Simulation summary

Within HSE06, ZrHfB4 in P6/mmm is found to have a volume of 10 Å³/atom. Within LDA, Al4P2AsSb in Amm2 (+1.5% biaxial strain in the (001) plane, other dimensions held) is found to have a calculated band gap of 0.5 eV. Within PBEsol, HgPb5Te6 in C2/m (remark: without LO-TO splitting) is found to have a highest zone-center phonon frequency of 110 cm-1. PbGe2Si5 in I-42m was studied in GFN1-xTB (tight binding), where its lowest optical phonon at the zone centre (negative if imaginary) equals 53.43 cm⁻¹.